- LaPd5Si2 (Immm): DFT-r2SCAN mean Bader effective charge QB of La 1.63 e, mean Bader effective charge QB of Pd -0.56 e, mean Bader effective charge QB of Si 0.59 e